According to DFT-r2SCAN, Zr2CaBaO6 (P4/mmm, tetragonal) has a theoretical density of 5.259 g cm⁻³, a mean nearest-neighbour (NN) spacing of 2.237 angstrom, an a-axis length of 4.160 angstrom, a lattice parameter c of 8.316 angstrom and a ⟨dNN⟩ (Zr site, 6-fold coordination) of 2.080 angstrom.